DFT results

When InBNP (P3m1) is calculated with PBE, the lowest optical phonon at the zone centre (negative if imaginary) is 130.3 cm⁻¹. We ran Tersoff (force field) on lonsdaleite Ge (+1.5% shear deformation between [1-100] and [0001]) and found that its lowest optical phonon at the zone centre (negative if imaginary) is 110.5 cm⁻¹. When Al2PAs (P3m1) is calculated with r²SCAN, the lowest optical phonon at the zone centre (negative if imaginary) is 52.65 cm⁻¹, the mean electronic relative permittivity is 7.759, the long-wavelength refractive index (mean over directions) is 2.785 and the birefringence (extraordinary less ordinary index) is 0.000. When HfN (P63/mmc) (+3.6% uniaxial strain along [0001], other dimensions held) is calculated with MACE-MPA-0 (machine-learned potential), the lowest optical phonon at the zone centre (negative if imaginary) is 103.7 cm⁻¹. We ran rev-vdW-DF2 on L12 Pd3Sn (Pm-3m) and found that its lowest optical phonon at the zone centre (negative if imaginary) is 107.4 cm⁻¹. We ran PET-OMAD-S (machine-learned potential) on Sb2WS6 (Aea2) and found that its lowest optical phonon at the zone centre (negative if imaginary) is -63.26 cm⁻¹. When TiO2 (P3221) ((0001) biaxial strain, ε = +1.6%) is calculated with PBEsol, the lowest optical phonon at the zone centre (negative if imaginary) is 36.17 cm⁻¹. We ran PBEsol on Ga3Al (P4/mmm) and found that its lowest optical phonon at the zone centre (negative if imaginary) is 46.80 cm⁻¹. When Sc6AlN7 (C2/m) is calculated with SevenNet-l3i5 (machine-learned potential), the lowest optical phonon at the zone centre (negative if imaginary) is -133.6 cm⁻¹. We ran PET-OMAD-S (machine-learned potential) on BaTe2 (I4/mcm) (+2% biaxial strain in the (001) plane) and found that its lowest optical phonon at the zone centre (negative if imaginary) is 17.42 cm⁻¹. We ran r²SCAN on L10 PdZn (P4/mmm) (+1.6% uniaxial strain along [001]) (remark: doubtful) and found that its lowest optical phonon at the zone centre (negative if imaginary) is 153.3 cm⁻¹. When ZrWVC3 (P3m1) is calculated with PET-OMAD-S (machine-learned potential), the lowest optical phonon at the zone centre (negative if imaginary) is 119.3 cm⁻¹. We ran PBEsol+D3 on t-Te and found that its lowest optical phonon at the zone centre (negative if imaginary) is 78.33 cm⁻¹. We ran PBE on Y4Bi3Sb (Pm-3m) (+4.5% shear deformation between [110] and [001]) and found that its lowest optical phonon at the zone centre (negative if imaginary) is 46.93 cm⁻¹. When cubic ZnS ((001) biaxial strain, ε = +3%) is calculated with BLYP, the lowest optical phonon at the zone centre (negative if imaginary) is 226.9 cm⁻¹. When MgZn2O3 (P-3m1) ((0001) biaxial strain, ε = +3%) is calculated with PBEsol, the lowest optical phonon at the zone centre (negative if imaginary) is 109.3 cm⁻¹ and the mean electronic relative permittivity is 4.628.